Computed values

| Formula | Symmetry | Theory | Superconducting temperature by anisotropic Eliashberg theory in r2SCAN [K] |
|---|---|---|---|
| Mg2Cd5In5 | C2/m | anisotropic Eliashberg theory in r2SCAN | 2.1 |